Calculated properties

TASK gives ZrNbMn$_4$ (P$\bar{3}$m1, No. 164) a net moment of 1.71 μB/atom.
DFT (PBEsol) predicts that Cr3Co (Cmcm) (remark: doubtful) has a net moment of 0.68 μB/atom.
r²SCAN+rVV10 gives a (110) slab of Sc$_3$Co$_2$Pd (P4/mmm, No. 123) (4.4 Å thick layer) a net moment of 0.21 μB/atom.
DFT (LDA) gives TiVO$_4$ (Pmma, No. 51) a net moment of 0.16 μB/atom.